DFT results

CaPbCdO2ICl (Cm, #8)
functional: DFT (LDA)
remark: doubtful: it includes the strain energy of another functional's geometry
energy of mixing from CaPbCdO2Cl2 and CaPbCdO2I2 in the Cm structure: -0.306 meV/atom